DFT results

Calculations on substitutional Au on the Sn site (Au$_{Sn}$) in RbSn$_{2}$Cl$_{5}$ (Fmmm) (1 in 8) with r²SCAN yield a unit cell dimension a of 11.50 Å, a lattice parameter b of 11.61 Å, a unit-cell parameter c of 14.33 Å, an avg. dopant–NN distance (8 neighbors) of 3.133 Å and a relative change in mean atomic volume of 1.696 %.
With rMS-RPBEl, we obtain for a (010)-oriented surface of PtAg (Pmmn) (11.8 Å film) (remark: doubtful: it includes the strain energy of another functional's geometry) a surface energy γ of 1.01 J m⁻².
Calculations on substitutional As on the N site (As$_{N}$) (next to 1 Ge and 3 Si) in SnGe$_{2}$Si$_{3}$N$_{8}$ (R-3m) (1 in 16) with PBEsol yield a calculated E$_{LUMO}$ − E$_{HOMO}$ of 0.000 eV.
With r2SCAN+D3(BJ), we obtain for a neutral S-on-Ag antisite defect (S$_{Ag}$) in BaLaAgS$_{3}$ (P2$_{1}$/m) (24-atom cell) a net spin magnetization integrated over the cell of 1 Bohr magnetons and a highest spin magnetic moment among all atomic sites of 0.235 Bohr magnetons.
With PBEsol, we obtain for Sn$_{4}$Hg$_{2}$S$_{3}$Te$_{3}$ (Pm) a median of the energy distribution of optical transitions of 1.923 eV.
With HSE06, we obtain for substitutional S on the Te site (STe) in trigonal Pt₂AuTe₃ (#164) (1-in-18 replacement) a density of states N(E) averaged over approximately E$_{F}$ ± 0.4 eV of 0.284 states/eV per atom.
With SevenNet-0 (machine-learned potential), we obtain for In$_{3}$Ga$_{3}$PAs$_{5}$ (P1) a longitudinal sound velocity v$_{l}$ (polycrystalline) of 3.983 km s⁻¹, a polycrystalline transverse sound velocity of 2.087 km s⁻¹ and a θ$_{D}$ from elastic constants of 234.7 K.
With r²SCAN, we obtain for Co$_{3}$Sn$_{2}$ (C2/m) (remark: doubtful) a density of states N(E) averaged over approximately E$_{F}$ ± 0.4 eV of 0.562 states/eV per atom and a spin polarisation near the Fermi level of -35.89 %.
With PBEsol, we obtain for a (010)-oriented surface of RbInP (C2/m) (8.3 Å film) an ionization potential of 2.73 eV.
Calculations on a (001)-oriented surface of WIr$_{8}$ (I4/mmm) (7.7 Å film) with HSE06 yield a density of states N(E) averaged over approximately E$_{F}$ ± 0.2 eV of 0.978 states/eV per atom.
Calculations on a (001)-oriented surface of VNiGe (P2$_{1}$/m) (20.1 Å film) with r²SCAN yield a surface energy γ of 2.79 J m⁻².
With HSE06, we obtain for a (110)-oriented surface of InAsO$_{4}$ (indium arsenate) (I4$_{1}$/amd) (9.7 Å film) an avg. NN distance r$_{NN}$ of 1.779 Å, a z$_{max}$ − z$_{min}$ of the slab's atomic positions of 9.228 Å and a minimum nearest-neighbour distance of 1.688 Å.
With HSE06, we obtain for a neutral H interstitial in La2Pd4GaAl3 (C222) (30-atom cell, from the pure elements) (remark: doubtful: it includes the strain energy of another functional's geometry) an E$_{f}$ of -0.11 eV.
With r²SCAN, we obtain for Ag5Cu3 (R-3m) a density ρ of 9.907 g cm⁻³, an avg. NN distance r$_{NN}$ of 2.774 Å, a unit cell dimension a of 5.597 Å, a unit-cell parameter c of 13.53 Å and an average bond length from Ag to its 12 closest atoms of 2.786 Å.
Calculations on a neutral vacant In site (Va$_{In}$) (site 1 of 7) in In$_{7}$P$_{4}$As$_{3}$ (Cm) (42-atom cell) with HSE06 (remark: doubtful: the moment doesn't fit the electron count, so bands are partly filled on this k-mesh) yield a calculated widest band gap in the vicinity of the Fermi level of 0.612 eV, a calculated E$_{LUMO}$ − E$_{HOMO}$ of 0.000 eV, a net spin magnetization integrated over the cell of 0.747 Bohr magnetons and a highest spin magnetic moment among all atomic sites of 0.147 Bohr magnetons.
With PET-OMat-S (machine-learned potential), we obtain for substitutional In on the Ge site (In$_{Ge}$) in GeSi$_{7}$ (Pmn2$_{1}$) (1 in 4) a ΔE$_{sub}$ of 1.17 eV.
Calculations on the (100) surface of SrRh2Bi2 (P21/m) (9.6 Å film) with PBEsol yield a surface energy γ of 0.73 J m⁻².
With PBEsol, we obtain for ZrTa$_{3}$C$_{4}$ (C2/m) a density of states N(E) averaged over approximately E$_{F}$ ± 0.4 eV of 0.296 states/eV per atom.
Calculations on a (10-10) slab of CaSn$_{2}$ (about 12 Å thick, with Ga for the outermost Sn) with r²SCAN (remark: doubtful) yield a density of states N(E) averaged over approximately E$_{F}$ ± 0.2 eV of 0.345 states/eV per atom.
Calculations on Co$_{2}$Pt$_{6}$Ni (Fmmm) with r2SCAN+rVV10 (remark: doubtful: it includes the strain energy of another functional's geometry) yield a heat of formation of -0.14 eV per atom.
With HSE06@PBE, we obtain for a (010)-oriented surface of HfGeO$_{4}$ (hafnium germanate) (Cmmm) (6.6 Å film) an ionization potential of 8.81 eV.
With r2SCAN+rVV10, we obtain for substitutional Al on the Hg site (Al$_{Hg}$) in Hg$_{2}$NiTeO$_{6}$ (R-3) (1 in 8) (remark: not the ground state; doubtful: the moment doesn't fit the electron count, so bands are partly filled on this k-mesh) a net spin magnetization integrated over the cell of 7.844 Bohr magnetons and a highest spin magnetic moment among all atomic sites of 1.679 Bohr magnetons.
Calculations on a (100)-oriented surface of TiTa$_{2}$Nb$_{2}$ (C2/m) (6.7 Å film) with HSE06 yield a density of states N(E) averaged over approximately E$_{F}$ ± 0.2 eV of 0.956 states/eV per atom.
Calculations on LuCo2Ge2 (I4/mmm) with PET-OMat-S (machine-learned potential) yield an average volume per atom of 15.4 A^3/atom.